Computed values

Within N12-SX, C15 NbCr2 in Fd-3m is found to have a computed energy gap of 0.0 eV. Within DFT (LDA), Cd2GeTe4 in I-4 is found to have a computed energy gap of 0.4 eV. Within DFT-HSE06, magnesium orthogermanate in Imma (lattice parameters set to Mg2ZrO4 values) is found to have a computed energy gap of 3.9 eV. Experimentally, Mg2GeO4 (spinel, Fd-3m) has an optical gap of 5.1 eV (film, spectroscopic ellipsometry). Cd4ZnTe5 in R3m was studied in DFT-HSE06, where its computed energy gap equals 1.5 eV. Measurements on Cd0.8Zn0.2Te (alloy, F-43m) find an optical gap of 1.57 eV (300 K, transmission cut-on energy, optical transmission). Ti2MoAu in Fm-3m was studied in PBEsol+DMFT, where its computed energy gap equals 0.0 eV. Within r²SCAN+SOC, Rb2AuCl in Cmcm is found to have a computed energy gap of 0.6 eV. BaSrH3Br in C2/m was studied in HISS+SOC, where its computed energy gap equals 3.4 eV. Within DFT-r2SCAN, V3FeO6 in R3 is found to have a computed energy gap of 0.0 eV. Within DFT-HSE06, In3GaAlAs5 in R3m is found to have a computed energy gap of 0.7 eV. La2Pd4Pt3AuAg2 in Pm was studied in DFT-HSE06, where its computed energy gap equals 0.0 eV. Within DFT-r2SCAN, ZnHg3Se4 in I-42m (lattice parameters set to CdHg3Se4 values) is found to have a computed energy gap of 0.0 eV. mercury(II) bromide in P3m1 was studied in DD-r²SCANH, where its computed energy gap equals 3.3 eV. Measurements on HgBr2 (Cmc21) find a band gap of 3.6 eV. MgLuCuP2 in P3m1 was studied in r²SCAN+SOC, where its computed energy gap equals 0.2 eV. Within DFT-HSE06, Pt5SnSi in P4/mmm is found to have a computed energy gap of 0.0 eV. Within DFT-r2SCAN, Cd3ZnS2Se2 in P3m1 is found to have a computed energy gap of 1.3 eV. NaLa2TaO6 in P21/c (-2.4% biaxial strain in the (010) plane) was studied in HSE12s+SOC, where its computed energy gap equals 5.9 eV. SrCd2PbTeSe3 in Pm was studied in GW (G0W0 from HSE06), where its computed energy gap equals 2.2 eV. Mg3P2 in P-3m1 was studied in revM06, where its computed energy gap equals 3.1 eV. In experiments on Mg3P2 (Ia-3), the band gap is 1.6 eV (approximate value). Within r²SCAN+D3(BJ)-ATM, InSbS3 in Pnma is found to have a computed energy gap of 1.7 eV. Within GW (G0W0 from r²SCAN), CaCu2SiS4 in I-42m is found to have a computed energy gap of 2.7 eV. Within DFT-HSE06, MgWO4 in Cmcm is found to have a computed energy gap of 6.3 eV. Measurements on MgWO4 (wolframite, P2/c) find a band gap of 4.06 eV (direct, optical absorption). Within DFT-r2SCAN, Ra4Sr2Se3S3 in C2 is found to have a computed energy gap of 2.7 eV. Within r²SCAN+rVV10, NiO2F2 in P-1 (uniaxial strain ∥ [010]: -2.4%) is found to have a computed energy gap of 1.0 eV. HfZrSnSe6 in P312 ((0001)-plane biaxial strain: -1.5%) was studied in HSE06+D3(BJ), where its computed energy gap equals 0.4 eV. K2NiF4-type C2S was studied in B3PW91, where its computed energy gap equals 6.4 eV. RbNa2H3 in Immm was studied in DFT-PBEsol, where its computed energy gap equals 2.9 eV. Within DFT-HSE06, InAl3P2SbAs in Amm2 (at 4.5 GPa) is found to have a computed energy gap of 0.4 eV. Within DFT-HSE06, CdZn5S4Se2 in P3m1 (under +4.5% shear between [0001] and [11-20]) is found to have a computed energy gap of 2.4 eV. GdCuMnGe2 in I-4m2 (-1.2% biaxial strain in the (100) plane) was studied in PBEsol+DMFT (remark: 4f levels left out), where its computed energy gap equals 0.0 eV. BaYTe2 in P4/mmm was studied in optB86b-vdW, where its computed energy gap equals 0.0 eV. Within GW (G0W0 from r²SCAN), YCuOS in R-3m is found to have a computed energy gap of 2.5 eV. Within DFT-PBEsol, rutile germanium oxide (uniaxial strain ∥ [001]: +1.6%) is found to have a computed energy gap of 1.4 eV. When unstrained GeO2 (rutile, P42/mnm) is measured, the band gap is 4.68 eV.